orthorhombic scandium selenide Sc3Se (Pnma, No. 62), lanthanum substitutional on scandium (La_{Sc}) (14-fold site), 1/24 substitution by rev-vdW-DF2 → density of states within about 0.4 eV of the Fermi energy 1.108 states/eV per atom
monoclinic indium gallium aluminum arsenide In4Ga2AlAs7 (Cm, No. 8), neutral gallium self-interstitial (Ga_{i}), 42-atom cell, μi = μi(pure element) by LDA (remark: doubtful: it includes the strain energy of another functional's geometry) → formation energy E_f 1.78 eV